DFT results

[DFT (PBEsol)] RhCo3 (Cmmm), +1.6% biaxial strain in the (010) plane: net spin moment = 1.44 μB/atom
[DFT (r2SCAN)] rhombohedral RhSbCo2O6 (R3, no. 146): net spin moment = 0.00 μB/atom